{"formula": "TiTaNb2C3", "sg": "R3m", "case": "(11-20) surface, 4.7 Å film", "xc": "GGA-PBEsol", "surface energy [J/m²]": 3.53}
{"formula": "intermetallic Mg4La2AuAg", "sg": "Amm2, no. 38", "case": "(110) surface plane, 6.0 Å film", "xc": "GGA-PBEsol", "surface energy [J/m²]": 1.15}
{"formula": "intermetallic CrRu3", "sg": "Pmmn, no. 59", "case": "(001) surface plane, 4.6 Å film", "xc": "HSE06 hybrid DFT", "remark": "doubtful: it includes the strain energy of another functional's geometry", "surface energy [J/m²]": 2.84}
{"formula": "LaRuSi2 (lanthanum ruthenium silicide)", "sg": "P21/m, no. 11", "case": "(010) surface plane, 4.1 Å film", "xc": "HSE06 hybrid DFT", "remark": "doubtful: it includes the strain energy of another functional's geometry", "surface energy [J/m²]": 1.41}
{"formula": "β-SrHN", "case": "(010) surface plane, 5.8 Å film", "xc": "vdW-DF-cx", "remark": "doubtful: it includes the strain energy of another functional's geometry", "surface energy [J/m²]": 0.99}
{"formula": "HfZrN", "sg": "P3m1", "case": "(11-20) surface, 14.5 Å film", "xc": "PET-OMat-S (machine-learned potential)", "surface energy [J/m²]": 1.92}
{"formula": "intermetallic Y8FeGa2", "sg": "C2/m, no. 12", "case": "(110) surface plane, 9.5 Å film", "xc": "r2SCAN meta-GGA", "surface energy [J/m²]": 1.02}
{"formula": "CuGa2AsTe2", "sg": "I-4m2, no. 119", "case": "(100) surface plane, 4.2 Å film", "xc": "r2SCAN meta-GGA", "surface energy [J/m²]": 0.41}
{"formula": "La4SbSe2S", "sg": "Imma", "case": "(110) surface, 9.1 Å film", "xc": "PET-OMat-S (machine-learned potential)", "surface energy [J/m²]": 0.41}
{"formula": "Y2PtTe", "sg": "R3m", "case": "(11-20) surface, 6.2 Å film", "xc": "PET-OMAD-S (machine-learned potential)", "surface energy [J/m²]": 1.03}
{"formula": "Ca2MnN3 (calcium manganese nitride)", "sg": "P-1, no. 2", "case": "(001) surface plane, 11.5 Å film", "xc": "r2SCAN meta-GGA", "surface energy [J/m²]": 1.10}
{"formula": "Mo2Al", "sg": "P-3m1", "case": "(10-11) surface, 11.0 Å film", "xc": "DFT-LDA", "remark": "doubtful: it includes the strain energy of another functional's geometry", "surface energy [J/m²]": 2.74}
{"formula": "Ti3Nb3GeSi2", "sg": "P-62m, no. 189", "case": "(10-10) surface plane, 17.7 Å film", "xc": "MACE-MPA-0 (machine-learned potential)", "surface energy [J/m²]": 2.39}
{"formula": "SrZn2Sn2", "sg": "P21/m", "case": "(100) surface, 4.7 Å film", "xc": "HSEsol", "remark": "doubtful: it includes the strain energy of another functional's geometry", "surface energy [J/m²]": 0.71}
{"formula": "anti-rutile Ti2N", "case": "(001) surface plane, 6.0 Å film", "xc": "GGA-PBEsol", "surface energy [J/m²]": 2.98}
{"formula": "intermetallic Ir2RhCo3", "sg": "P3m1, no. 156", "case": "(11-20) surface plane, 5.3 Å film", "xc": "MACE-MPA-0 (machine-learned potential)", "surface energy [J/m²]": 2.42}
{"formula": "CsNa2H3", "sg": "Immm", "case": "(100) surface, 8.2 Å film", "xc": "TPSS", "remark": "doubtful: it includes the strain energy of another functional's geometry", "surface energy [J/m²]": 0.25}
{"formula": "YBiO4", "sg": "P2/c", "case": "(001) surface, 8.2 Å film", "xc": "GGA-PBEsol", "surface energy [J/m²]": 1.13}
{"formula": "intermetallic LaHfRh2", "sg": "P4/mmm, no. 123", "case": "(110) surface plane, 6.9 Å film", "xc": "r2SCAN meta-GGA", "surface energy [J/m²]": 1.20}
{"formula": "IrCo2Ga", "sg": "F-43m", "case": "(110) surface, 6.2 Å film", "xc": "HSE12s", "remark": "doubtful: it includes the strain energy of another functional's geometry", "surface energy [J/m²]": 1.42}
{"formula": "intermetallic ZnAl", "sg": "P4/mmm, no. 123", "case": "(110) surface plane, 11.9 Å film", "xc": "HSE06 hybrid DFT", "remark": "doubtful: it includes the strain energy of another functional's geometry", "surface energy [J/m²]": 0.94}
{"formula": "Cu2SnSSe2", "sg": "Cmc21", "case": "(110) surface, 5.9 Å film", "xc": "optPBE-vdW", "remark": "doubtful: it includes the strain energy of another functional's geometry", "surface energy [J/m²]": 0.43}
{"formula": "Bi3InTe6 (bismuth indium telluride)", "sg": "Cmc21, no. 36", "case": "(110) surface plane, 9.6 Å film", "xc": "SCAN+rVV10", "remark": "doubtful: it includes the strain energy of another functional's geometry", "surface energy [J/m²]": 0.10}
{"formula": "InGaAl2P4 (indium gallium aluminum phosphide)", "sg": "I-42m, no. 121", "case": "(100) surface plane, 5.6 Å film", "xc": "optB88-vdW", "remark": "doubtful: it includes the strain energy of another functional's geometry", "surface energy [J/m²]": 1.05}
{"formula": "NaMgSb (sodium magnesium antimonide)", "sg": "P4/nmm, no. 129", "case": "(001) surface plane, 7.6 Å film", "xc": "r²SCAN+D4", "remark": "doubtful: it includes the strain energy of another functional's geometry", "surface energy [J/m²]": 0.29}
{"formula": "CsHgBrI2", "sg": "P21/m, no. 11", "case": "(110) surface plane, 10.2 Å film", "xc": "HSE06 hybrid DFT", "surface energy [J/m²]": 0.03}
{"formula": "Ca3Mg4Y2", "sg": "P-3m1", "case": "(10-11) surface, 12.9 Å film", "xc": "HSE06 hybrid DFT", "remark": "doubtful: it includes the strain energy of another functional's geometry", "surface energy [J/m²]": 0.77}
{"formula": "CsIF", "sg": "I4/mmm, no. 139", "case": "(110) surface plane, 6.2 Å film", "xc": "GGA-PBEsol", "surface energy [J/m²]": 0.06}
{"formula": "K2S3 (potassium sulfide)", "sg": "Cmc21, no. 36", "case": "(100) surface plane, 7.2 Å film", "xc": "PET-OMAD-S (machine-learned potential)", "surface energy [J/m²]": 0.25}
{"formula": "intermetallic MgAg2Cu", "sg": "I4/mmm, no. 139", "case": "(100) surface plane, 6.0 Å film", "xc": "HSE03", "remark": "doubtful: it includes the strain energy of another functional's geometry", "surface energy [J/m²]": 0.97}
{"formula": "Pt5PdGe2Si", "sg": "Amm2", "case": "(010) surface, 22.8 Å film", "xc": "r2SCAN meta-GGA", "surface energy [J/m²]": 1.33}
{"formula": "intermetallic LaTa2Ru3", "sg": "P4/mmm, no. 123", "case": "(110) surface plane, 8.9 Å film", "xc": "PET-OMAD-S (machine-learned potential)", "surface energy [J/m²]": 1.94}